First-principles data

Al$_{2}$SnSe (I-42d), +3% isotropic strain within the (110) plane | r2SCAN meta-GGA (remark: doubtful) | mean electronic relative permittivity: 11.46 | long-wavelength refractive index (mean over directions): 3.386
β-Ga$_{2}$O$_{3}$, +1.5% isotropic strain within the (010) plane | r2SCAN meta-GGA | lattice constant a: 12.44 Å | lattice constant b: 3.014 Å | lattice constant c: 5.895 Å | density: 5.801 g/cm³ | mean distance to the nearest neighbour: 1.873 Å | shortest distance from O to its first shell of neighbours: 1.840 Å [observed: Ga2O3 (C2/m): a = 4.982, c = 13.433 Å (298 K, on the paper's own axes); unstrained Ga2O3 (beta, C2/m): density 5.88 g/cm³]
Ba$_{2}$Cu$_{2}$HfSe$_{3}$S$_{2}$ (C2/m) | MACE-MPA-0 (machine-learned potential) | transverse speed of sound in a polycrystal: 1.919 km/s | elastic Debye temperature: 219.1 K
Cu2GaAlO4 (P-3m1) | r2SCAN meta-GGA (remark: doubtful: two programs disagree under PBEsol) | hole mass (harmonic mean over directions): 4.146 m_e
SnZrICl$_{5}$ (P1) | DFT (PBEsol) | bulk modulus: 12 GPa
CeZn$_{2}$GaAl (Imm2) | r2SCAN meta-GGA | net magnetic moment: 0.19 μB per atom
NiAs-type ScTe | optB88-vdW | density of states within about 0.2 eV of the Fermi level: 0.889 states/eV per atom
NaAlI$_{4}$ (I-4) | PET-OMAD-S+D3(BJ) (machine-learned potential) | formation energy: -1.13 eV per atom
Zr3Sn (Pm-3m) | r2SCAN meta-GGA | lowest optical phonon at the zone centre (negative if imaginary): 147.2 cm⁻¹
Ni$_{2}$CuAl (I4/mmm) | r2SCAN+rVV10 | density of states within about 0.2 eV of the Fermi level: 0.305 states/eV per atom | mean Fermi velocity: 7.082 10⁵ m/s | Drude plasma energy (mean over directions): 6.173 eV | Drude plasma energy (in the basal plane): 5.120 eV | Drude plasma energy (along c): 7.867 eV | resistivity times mean free path, ρλ (mean over directions): 9.753 10⁻¹⁶ Ω m²
ordered Cs$_{1.5}$Rb$_{0.5}$AuBi (Pm) | DFT (PBEsol) | hole mass (harmonic mean over directions): 1.192 m_e | shear modulus (Hill average): 4.66 GPa | Young's modulus (Hill average): 12.49 GPa | Poisson's ratio (Hill average): 0.341 | longitudinal speed of sound in a polycrystal: 1.722 km/s
SrRh$_{2}$Ge$_{2}$ (I4/mmm) | PBEsol+DMFT | largest lasting moment of a d shell in the paramagnet: 0.000 μB | largest instantaneous moment of a d shell: 1.164 μB | mass enhancement of the quasiparticles: 1.050